DFT results

r2SCAN+rVV10 predicts that a Br atom (bonded to Sb; one of 3 alike) of gaseous antimony tribromide (SbBr3) (isolated molecule) has a Br-Sb bond distance of 2.50 Å.